Crystal & Space group & Case & Functional & Result \\
\hline
MoSi2-type Au$_{2}$Al & - & Cu atom occupying an Al lattice site, 1 of 9 replaced & GGA-PBEsol & density of states N(E) averaged over approximately E$_{F}$ ± 0.4 eV 0.246 states/eV per atom \\
MgTiGa2 & P4/mmm & - & GGA-PBEsol & density of states N(E) averaged over approximately E$_{F}$ ± 0.4 eV 0.427 states/eV per atom \\
TaTiSi & P4/mbm & - & r²SCAN & density of states N(E) averaged over approximately E$_{F}$ ± 0.4 eV 0.575 states/eV per atom; polycrystalline shear modulus in the Voigt-Reuss-Hill approximation 133.5 GPa; polycrystalline Young's modulus (Hill) 323.9 GPa; elastic stiffness coefficient c$_{11}$ 335.7 GPa; elastic stiffness coefficient c$_{12}$ 132.4 GPa; elastic stiffness coefficient c$_{13}$ 102.4 GPa \\
VRh3 & Pm-3m & Ce substituting for V, 1 in 8 & r²SCAN & density of states N(E) averaged over approximately E$_{F}$ ± 0.4 eV 0.712 states/eV per atom \\
Sc$_{6}$IrAg$_{5}$ & C2/m, no. 12 & neutral antisite Sc on the Ag sublattice (site 2 of 3), periodic cell with 36 atoms & HSE06 & density of states N(E) averaged over approximately E$_{F}$ ± 0.4 eV 0.602 states/eV per atom \\
HfCo2B2 & I4/mmm & Rh substituting for Co, 25% Rh & GGA-PBEsol & density of states N(E) averaged over approximately E$_{F}$ ± 0.4 eV 0.450 states/eV per atom \\
Ti$_{3}$VO$_{8}$ & C222, no. 21 & - & GGA-PBEsol & density of states N(E) averaged over approximately E$_{F}$ ± 0.4 eV 0.321 states/eV per atom; spin polarisation near the Fermi level 80.21 %; maximum site-projected spin moment 0.839 μ_B; mixing enthalpy with respect to I41/amd TiO$_{2}$ and I41/amd VO$_{2}$ 22.07 meV atom⁻¹ \\
ZrTiSe$_{4}$ & P2/m, no. 10 & Bi atom occupying a Zr lattice site, 1 of 4 replaced & HSE06+D3(BJ) & density of states N(E) averaged over approximately E$_{F}$ ± 0.4 eV 0.221 states/eV per atom \\
Pt$_{10}$GeSi$_{4}$ & P$\bar{1}$, no. 2 & Ga atom occupying a Si lattice site (site 2 of 2), 1 of 8 replaced & r2SCAN+SOC & density of states N(E) averaged over approximately E$_{F}$ ± 0.4 eV 0.237 states/eV per atom \\
MgNbPd6 & P4/mmm & Ti substituting for Nb, 1 in 4 & r²SCAN & density of states N(E) averaged over approximately E$_{F}$ ± 0.4 eV 0.566 states/eV per atom \\
AgTlRhF$_{6}$ & P312, no. 149 & neutral Cu interstitial, periodic cell with 27 atoms & HSE06 & density of states N(E) averaged over approximately E$_{F}$ ± 0.4 eV 0.187 states/eV per atom; spin polarisation near the Fermi level -63.14 %; M$_{tot}$ per cell 2 μ_B; maximum site-projected spin moment 0.828 μ_B \\
Ti$_{3}$In & Fm$\bar{3}$m, no. 225 & neutral N interstitial, periodic cell with 32 atoms & r²SCAN & density of states N(E) averaged over approximately E$_{F}$ ± 0.4 eV 0.863 states/eV per atom; spin polarisation near the Fermi level -19.32 %; maximum site-projected spin moment 1.557 μ_B \\
LaIrAl$_{6}$ & P4/mmm, no. 123 & neutral antisite Ir on the La sublattice, periodic cell with 32 atoms & vdW-DF-cx & density of states N(E) averaged over approximately E$_{F}$ ± 0.4 eV 0.447 states/eV per atom \\
Ta$_{4}$Re$_{2}$MoIr & Pmmm, no. 47 & - & LDA & density of states N(E) averaged over approximately E$_{F}$ ± 0.4 eV 0.504 states/eV per atom \\
MgZrGa$_{6}$ & P4/mmm, no. 123 & - & r²SCAN & density of states N(E) averaged over approximately E$_{F}$ ± 0.4 eV 0.336 states/eV per atom \\
TaAu$_{4}$ & C2/m, no. 12 & vanadium atom occupying a Ta lattice site, 1 of 6 replaced & HSE06 & density of states N(E) averaged over approximately E$_{F}$ ± 0.4 eV 0.433 states/eV per atom; spin polarisation near the Fermi level 2.06 %; M$_{tot}$ per cell 2.826 μ_B; maximum site-projected spin moment 2.623 μ_B \\